Simulation summary

When a Ga atom (bonded to 4 O at 1.83 to 1.87 Å) (the highest in coupling of 3 such) in amorphous Ga-Zn oxide (Ga:Zn = 5:1) (defect-free, quenched sample 4) is calculated with r²SCAN (remark: such values missed their lab check; a learned potential made the glass), the ⁷¹Ga QCC (C_Q) is 14.7 MHz and the EFG asymmetry parameter η is 0.13.
When C_i migration in Mo3Si [Pm-3n] (under 1 bar each of CH4 and H2, as if the solution stayed dilute and no compound formed) is calculated with PBEsol + harmonic transition-state theory on rescaled r2SCAN geometries and vibrations (remark: not checked against measurements), the common logarithm of the permeability coefficient in atoms per metre per second at 100 °C is -36.1, the common logarithm of the permeability coefficient in atoms per metre per second at 400 °C is -7.5 and the common logarithm of the permeability coefficient in atoms per metre per second at 800 °C is 6.0.
When NiAl3 [Pnma] (cementite-type structure, axes c < a < b, in shear on (010) along [100], other stresses relaxed) is calculated with GGA-PBEsol, the true shear stress at a shear strain of 21% is 10.8 GPa, the true shear stress at a shear strain of 22.8% is 10.6 GPa and the true shear stress at a shear strain of 24.5% is 9.73 GPa.
When a Sc substitutional on Al (ScAl) in α-Al2O3 [R-3c] (charge -1, spin 1/2, about C1 symmetry, nucleus: O with 4 Al at 1.85 to 1.97 Å, 3.32 Å from the atom with the most spin, mean of 2 alike) is calculated with HSE, the p-projected spin magnetization within the atom's PAW sphere is 0.004 electrons.
When a C vacancy near the interface of SiO2 on the polar faces of 4H-SiC (model 3) (5.8 Å into the 4H-SiC from interface 2, the C face, (000-1), of 4H-SiC against SiO2, at a site bonded to 4 Si, Fermi level at the VBM of 4H-SiC, against graphite) is calculated with r²SCAN (remark: one site in one model; not checked against measurements), the defect formation energy in charge state +2 is 2.41 eV, the defect formation energy in charge state +1 is 3.48 eV, the defect formation energy in charge state 0 is 4.78 eV, the defect formation energy in charge state -1 is 7.10 eV and the defect formation energy in charge state -2 is 9.44 eV.
When the gas-phase ligand exchange Ru(acac)2(CO)2 + AlCl3 → Ru(acac)Cl(CO)2 + Al(acac)Cl2 (acac: acetylacetonate) is calculated with ωB97X-D3(BJ), the ΔrS(298 K, 1 bar) is 25.5 J/(mol K) and the ΔZPE of reaction is -0.3 kJ mol⁻¹.
When Pt on Si's site next to S on Si's site in diamond cubic Si [Fd-3m] (net spin 1 μB at charge +1 and 2 μB at charge 0) is calculated with DD-r2SCAN (remark: the spin is unsure), the donor level (0/+1) above Ev is 0.66 eV and the donor level (0/+1) below Ec is 0.49 eV.
We ran LDA on r2SCAN+rVV10 geometries on a short-circuited W(110)/wurtzite Al0.67Sc0.33N(0001)/W(110) capacitor (8 cation planes thick, ordered alloy with zigzag chains of the rarer cation, bcc W strained to fit the film, abrupt single-domain model, with 1 N added for each outermost cation at its top interface, polarized toward the top interface) (remark: not checked against measurements) and found that its change in electron barrier height at the top interface relative to the stoichiometric interface is 0.42 eV.
We ran r2SCAN with HSE06 band edges on a Na substitutional on Si (NaSi) in zircon-type HfSiO4 and found that its highest stable charge state is 3 e and its q_min (lowest stable charge state) is -3 e.
When the dissociation of adsorbed Si2H6 into SiH3SiH2* and H* on Ir(211) bearing 1.6 hexafluoroacetylacetonate per nm² (1.82 nm² cell, hfac: hexafluoroacetylacetonate) is calculated with r2SCAN+rVV10//rev-vdW-DF2 (remark: the same calculation in rev-vdW-DF2 missed its lab check on clean surfaces' barriers; a bond is so stretched that an adsorbate may be little more than its pieces), the Ea,rev (from separately adsorbed products) is 3.05 eV.
We ran optB88-vdW//rev-vdW-DF2 on the loss of one Cl atom from adsorbed RuCl2(CO)3 to the Ru(0001) surface, leaving RuCl(CO)3* and Cl*, at a boron precoverage of 23.6 atoms per nm² (1.02 nm² cell) (remark: the same calculation in rev-vdW-DF2 missed its lab check on clean surfaces' barriers; the layer has a lower arrangement that the search missed; the saddle has no imaginary mode on a rigid slab; the search may have missed a lower arrangement of the layer; further bonds break past the saddle) and found that its ETS relative to the gas-phase reactant is -2.32 eV and its ΔETS relative to the clean surface (gas-phase reference for both) is 2.39 eV.
When a C substitutional on O neighboring a Ge substitutional on Zr (CO–GeZr) in monoclinic ZrO2 [P21/c] (charge +1, spin 1/2, on the O site with 4 Zr at a mean 2.21 Å, about C1 symmetry, nucleus: O with 3 Zr at 2.01 to 2.16 Å, 3.11 Å from the atom with the most spin) is calculated with DD-PBE0 on HSE06 geometries (remark: this charge is never the stable one), the a_iso(¹⁷O) is -3.53 MHz, the A_dip(¹⁷O) (A∥ = A_iso + 2A_dip) is -2.28 MHz and the atomic spin population (Voronoi partitioning) is 0.016 electrons.
When the aqueous cleavage of the Si-Si bond of SiH-Si at a corner of a ten-atom cage cut from silicon and capped with H, as on a (111) face (a cluster model of silicon) by F⁻ with NH4⁺ (3 further explicit waters, etchant at 1 mol/L, its parts already together, direct path with no adduct) is calculated with ωB97M-V/SMD//B3LYP-D4 (remark: this method missed its lab check; no saddle was found, so a constrained structure stands in for it), the Gibbs energy at 25 °C of transition state 1 (Si–F formation with Si–Si scission) with respect to the infinitely separated reactants is 110.2 kJ mol⁻¹.
When a P substitutional on O (PO) in ZnInGaO4 [R3m] (ordered model, (3 Ga + 1 Zn)-coordinated O site, charge -1, no free-carrier scattering, 1e20 defects/cm³) is calculated with HSE06 (partly with r2SCAN force constants) + T-matrix and Boltzmann transport (remark: the same calculation in r2SCAN missed its lab check on dopants that give free carriers; the defect's scattering is probably a little low; the real, disordered material conducts heat much less well), the mode-averaged phonon-defect scattering rate at ν = 0.5 THz is 0.17 ns⁻¹ and the mode-averaged phonon-defect scattering rate at ν = 1 THz is 4.4 ns⁻¹.
We ran r²SCAN on an O atom (bonded to 3 In and 1 Zn; 2.89 Å from the defect) at an O vacancy holding two H (charge +2; as one H on metal and a hydroxyl; the missing O was bonded to 2 In and 1 Ga; nearest metals Ga at 1.7 Å, In at 2.3 Å, In at 2.9 Å, In at 3.3 Å and Zn at 3.4 Å) in non-crystalline In–Ga–Zn oxide with [In]:[Ga]:[Zn] = 3:1:1 (remark: such values missed their lab check; a learned potential made the glass; includes a lasting rearrangement of the glass) and found that its electric quadrupole coupling constant C_Q of the O-17 nucleus is 3.22 MHz and its EFG asymmetry parameter η is 0.33.
We ran LAK on r2SCAN geometries on AlSb (F-43m) with Cd on 3.12% of the Al sites (5.4×10²⁰ cm⁻³) (periodic array of neutral dopants, at the undoped r2SCAN+rVV10 lattice, no spin-orbit coupling) (remark: not checked against measurements) and found that its VBM energy of the doped crystal relative to the pristine VBM, after alignment at the host cores is 0.121 eV, its retained spectral weight at the valence band maximum (VBM) is 90 %, its cadmium character of the valence band edge is 2.9 %, its shift of the conduction band minimum on doping, referenced to the host atomic cores is 0.046 eV, its retained spectral weight at the conduction band minimum (CBM) is 98 % and its Cd-projected weight of the conduction-band edge is 0.8 %.
We ran r2SCAN with HSE06 band edges on a vanadium substitutional on Mg in ordered Mg0.25Zn0.75Se [P-43m] (an ordered alloy) (remark: such peaks were too low in GaN; this method missed its lab check on levels) and found that its PL peak position for radiative hole capture by the 0 charge state is 1.25 eV.
When an Y substitutional on Hf neighboring an interstitial H atom (Y_Hf–H_i) in ordered Hf0.5Zr0.5O2 [Pc] (polar orthorhombic phase, Hf and Zr in alternate (001) planes, charge -1, spin 1/2, about C1 symmetry, nucleus: O with 2 Zr at 2.11 to 2.30 Å and 2 Hf at 2.13 to 2.20 Å, 2.3 Å from the atom with the most spin) is calculated with HSE (remark: this charge is never the stable one), the ¹⁷O principal hyperfine coupling constant (smallest in magnitude) is -3.77 MHz, the oxygen-17 hyperfine interaction tensor eigenvalue with the middle absolute value is -4.19 MHz, the ¹⁷O A-tensor eigenvalue of largest magnitude is -13.5 MHz and the core correction A1c to the ¹⁷O Fermi-contact hyperfine coupling is 1.58 MHz.
When Mn_1 on Ag(110) is calculated with r2SCAN+rVV10, the adatom–surface-atom exchange energy is -0.213 eV.
We ran r2SCAN with HSE06 band edges on a Nb substitutional on Be (NbBe) in wurtzite BeO [P63mc] (remark: less sure for a partly filled d or f shell; a charge may not be stable; the host's gap may be too narrow) and found that its double acceptor level (−2/−1) above Ev is 8.46 eV and its double acceptor level (−2/−1) below Ec is 1.10 eV.
We ran DD-PBE0 on HSE06 geometries on O on As's site next to interstitial H in zinc-blende GaAs [F-43m] (charge +1, spin 1/2, about Cs symmetry, nucleus: As with 4 Ga at 2.43 to 2.45 Å, 2.43 Å from the atom with the most spin, mean of 2 alike) (remark: this charge is never the stable one; the isotropic part lacks core polarization) and found that its isotropic part of the ⁷⁵As hyperfine interaction is 33.5 MHz and its axial hyperfine interaction parameter b for ⁷⁵As (where A∥ = a + 2b) is 16.6 MHz.
When Ag at the coincidence interface of Mo(110) with O-terminated α-quartz SiO2(0001) (most stable site, one solute atom per 1.19 nm², matched at 17:6 surface cells, rotated by 4.7°, SiO2 strained by -0.9% and -4.3%) is calculated with r²SCAN (remark: an idealized interface, with no sites tried inside the SiO2; the partner has distorted), the shortest Ag-Mo distance from the solute is 2.73 angstrom, the shortest Ag-O distance from the solute is 3.07 angstrom, the shortest Ag-Si distance from the solute is 3.37 angstrom, the q_Bader of the Ag solute is -0.24 e and the Voronoi atomic volume of segregated Ag is 17.3 Å^3.
We ran LAK with a full core hole on r2SCAN geometries on a hydroxyl's O at interstitial H (charge +1) in amorphous InZnO_x (In/Zn = 1/2) (remark: such values missed their lab check; a learned potential made the glass; some sites aren't minima in HSE06; some sites include a lasting rearrangement of the glass) and found that its average O K-edge XAS onset for the 9 atoms with 1 In and 2 Zn nearest neighbors (σ_abs = 0.25 Mb, 1 eV broadening, calibrated against the measured peak of ZnO) is 533.38 eV, its 6-site average of the K-shell photoabsorption threshold Eth of O in 3-fold Zn coordination (0.25 Mb crossing, 1 eV smearing, calibrated to the experimental ZnO peak position) is 533.58 eV, its O K-edge NEXAFS centroid position (528 to 548 eV, broadened by 1 eV, energy axis calibrated on the experimental ZnO peak, mean of 27 absorbing sites) is 539.45 eV, its O K-edge absorption centroid (528–548 eV, 1 eV broadening, calibrated to the measured ZnO peak, minimum over 27 sites) is 539.07 eV, its highest of 27 site-resolved oxygen K-edge absorption centroids (taken from 528 to 548 eV, spectra broadened by 1 eV and calibrated to the experimental ZnO peak) is 539.95 eV and its 1σ scatter in the centre of gravity of the oxygen K-edge absorption among 27 sites is 0.26 eV.
When F-43m GaSb containing 2.7×10²⁰ cm⁻³ of O_Sb defects (1.56% of Sb sites) (periodic array of neutral dopants, at the undoped r2SCAN+rVV10 lattice, site symmetry 3m) is calculated with r²SCAN (remark: another form is close in energy, and other methods may prefer it), the average relative change in lattice parameter for an unconstrained cell is -0.221 % and the Δa/a per unit doping concentration is -8.05 Å^3.